First-principles data

HSE06@PBE gives AlYO3 in R32 ([0001] axis strained uniaxially by -1%) a calculated bandgap energy of 6.0 eV.

HSEsol predicts that a 2D slab of As2Br2ClI3 has a calculated bandgap energy of 3.1 eV.